We ran GGA-PBEsol on InBSb2 (P-4m2) and found that its Debye temperature Θ_D from the average sound velocity is 243.8 K.
When AlC2N (P2221) is calculated with SevenNet-0 (machine-learned potential), the Debye temperature Θ_D from the average sound velocity is 896.7 K.